## rhombohedral Ba6Zn5O15 (R32)
r²SCAN results
density: 6.001 g/cm³
mean distance to the nearest neighbour: 2.141 Å
lattice constant a: 9.982 Å
lattice constant c: 13.38 Å
mean distance from the Zn site to its 6 nearest neighbours: 2.051 Å

## trigonal Mo3RhPt2 (P3m1)
r²SCAN results
density: 14.12 g/cm³
mean distance to the nearest neighbour: 2.697 Å
lattice constant a: 2.754 Å
lattice constant c: 13.99 Å
mean distance from the Mo site to its 12 nearest neighbours: 2.801 Å

## rhombohedral FeIn2SnO6 (R-3), spins alternating (10-11) planes
PBEsol results
density: 6.718 g/cm³
mean distance to the nearest neighbour: 2.093 Å

## tetragonal Fe5Pt4Co (P4/mmm)
r²SCAN results
density: 13.82 g/cm³
mean distance to the nearest neighbour: 2.608 Å
lattice constant a: 2.752 Å
lattice constant c: 17.74 Å
mean distance from the Co site to its 12 nearest neighbours: 2.551 Å

## tetragonal Ba2Cd2AsSbF2 (P4mm)
PBEsol results
density: 6.409 g/cm³
mean distance to the nearest neighbour: 2.726 Å
lattice constant a: 4.466 Å
lattice constant c: 9.536 Å
mean distance from the Cd site to its 8 nearest neighbours: 3.000 Å

## Ge3Si3N8 (C2)
HSE06 results
density: 4.764 g/cm³
mean distance to the nearest neighbour: 1.757 Å
lattice constant a: 9.333 Å
lattice constant b: 6.615 Å
lattice constant c: 6.555 Å
β of the conventional cell: 134.5 °

## tetragonal Co4InSn2Sb (I4/mmm)
PBEsol results
density: 8.855 g/cm³
mean distance to the nearest neighbour: 2.517 Å
lattice constant a: 5.098 Å
lattice constant c: 10.24 Å
mean distance from the Co site to its 6 nearest neighbours: 2.553 Å

## monoclinic ordered Na0.5K0.5InO (Cm)
r²SCAN results
density: 4.293 g/cm³
mean distance to the nearest neighbour: 2.336 Å
lattice constant a: 12.55 Å
lattice constant b: 3.415 Å
lattice constant c: 6.051 Å
β of the conventional cell: 105.0 °

## monoclinic ordered Cs2Cd0.5Zn0.5Sn (C2/m)
PBEsol results
density: 4.585 g/cm³
mean distance to the nearest neighbour: 3.265 Å
lattice constant a: 8.408 Å
lattice constant b: 11.84 Å
lattice constant c: 6.889 Å
β of the conventional cell: 90.64 °

## cubic Rh7Tl (Fm-3m)
r²SCAN results
density: 13.15 g/cm³
mean distance to the nearest neighbour: 2.743 Å
lattice constant a: 7.758 Å
mean distance from the Tl site to its 12 nearest neighbours: 2.743 Å

## rhombohedral La2LuNi9 (R-3m)
r²SCAN results
density: 9.340 g/cm³
mean distance to the nearest neighbour: 2.535 Å
lattice constant a: 4.915 Å
lattice constant c: 25.01 Å
mean distance from the Lu site to its 20 nearest neighbours: 3.077 Å

## tetragonal Cu2GaAsSe4 (I-4)
HSE06 results
density: 5.205 g/cm³
mean distance to the nearest neighbour: 2.456 Å
lattice constant a: 5.727 Å
lattice constant c: 11.43 Å
mean distance from the Cu site to its 4 nearest neighbours: 2.443 Å

## monoclinic Ag2CdSiS3Te (Pm)
HSE06 results
density: 4.872 g/cm³
mean distance to the nearest neighbour: 2.335 Å
lattice constant a: 6.837 Å
lattice constant b: 8.456 Å
lattice constant c: 7.090 Å
β of the conventional cell: 105.3 °

## orthorhombic ordered Ta0.5Nb0.5RuCu2 (Pmm2)
r²SCAN results
density: 11.10 g/cm³
mean distance to the nearest neighbour: 2.596 Å
lattice constant a: 3.641 Å
lattice constant b: 3.904 Å
lattice constant c: 7.682 Å
mean distance from the Cu site to its 12 nearest neighbours: 2.677 Å

## tetragonal Hf3VCo4 (P4/mmm)
PBEsol results
density: 12.01 g/cm³
mean distance to the nearest neighbour: 2.625 Å
lattice constant a: 3.065 Å
lattice constant c: 12.10 Å
mean distance from the Co site to its first shell of neighbours: 2.643 Å

## orthorhombic CuAsS (Pbcn)
r²SCAN results
density: 4.903 g/cm³
mean distance to the nearest neighbour: 2.274 Å
lattice constant a: 11.37 Å
lattice constant b: 6.551 Å
lattice constant c: 18.60 Å
mean distance from the S site to its 4 nearest neighbours: 2.284 Å
measured: CuAsS (lautite, Pna21): density = 4.9 g/cm³

## orthorhombic NbIr2Co (Ama2)
r²SCAN results
density: 15.91 g/cm³
mean distance to the nearest neighbour: 2.617 Å
lattice constant a: 4.375 Å
lattice constant b: 9.455 Å
lattice constant c: 5.412 Å
shortest distance from Ir to another atom: 2.595 Å

## orthorhombic Ti2VIr2CoAl2 (I222)
r²SCAN results
density: 9.566 g/cm³
mean distance to the nearest neighbour: 2.590 Å
lattice constant a: 6.018 Å
lattice constant b: 6.103 Å
lattice constant c: 12.17 Å

## monoclinic Cu4LiAl (C2/m)
PBEsol results
density: 6.693 g/cm³
mean distance to the nearest neighbour: 2.543 Å
lattice constant a: 8.137 Å
lattice constant b: 3.556 Å
lattice constant c: 5.217 Å
β of the conventional cell: 108.8 °

## tetragonal CuTa4W5 (P4/mmm)
r²SCAN results
density: 17.43 g/cm³
mean distance to the nearest neighbour: 2.751 Å
lattice constant a: 3.239 Å
lattice constant c: 15.49 Å
mean distance from the Cu site to its 8 nearest neighbours: 2.655 Å

## tetragonal Ti5Au (P4/mmm)
PBEsol results
density: 7.281 g/cm³
mean distance to the nearest neighbour: 2.831 Å
lattice constant a: 2.903 Å
lattice constant c: 11.81 Å
mean distance from the Au site to its 8 nearest neighbours: 2.841 Å

## triclinic C9H7Bi3 (P-1)
rVV10 results
density: 4.819 g/cm³
mean distance to the nearest neighbour: 1.360 Å
lattice constant a: 3.758 Å
lattice constant b: 9.892 Å
lattice constant c: 14.55 Å
mean distance from the Bi site to its first shell of neighbours: 2.354 Å

## rhombohedral SrCa3Pt2Pd (R-3m), R-3m order with 50% unlike pairs
r²SCAN results
density: 6.688 g/cm³
mean distance to the nearest neighbour: 3.000 Å
lattice constant a: 4.953 Å
lattice constant c: 49.39 Å

## double perovskite Ba2CdWO6
PBEsol results
density: 7.700 g/cm³
mean distance to the nearest neighbour: 2.155 Å
lattice constant a: 8.317 Å
mean distance from the W site to its 6 nearest neighbours: 1.917 Å

## trigonal Ge3SSe3Te2 (P3m1)
r2SCAN+D3(BJ) results
density: 5.697 g/cm³
mean distance to the nearest neighbour: 2.591 Å
lattice constant a: 3.619 Å
lattice constant c: 19.07 Å
mean distance from the Ge site to its 6 nearest neighbours: 2.622 Å

## triclinic K2SrZn2Se3S (P1), P1 order with 44% unlike pairs
HSE06 results
density: 3.687 g/cm³
mean distance to the nearest neighbour: 2.690 Å
lattice constant a: 8.207 Å
lattice constant b: 8.324 Å
lattice constant c: 8.378 Å

## rhombohedral TiMoCo10 (R-3)
PBEsol results
density: 9.295 g/cm³
mean distance to the nearest neighbour: 2.440 Å
lattice constant a: 4.326 Å
lattice constant c: 24.24 Å
mean distance from the Ti site to its 12 nearest neighbours: 2.496 Å

## Mo4AgGeC2 (P-6m2)
r²SCAN results
density: 8.928 g/cm³
mean distance to the nearest neighbour: 2.278 Å
lattice constant a: 3.110 Å
lattice constant c: 13.06 Å
mean distance from the Ag site to its 12 nearest neighbours: 3.033 Å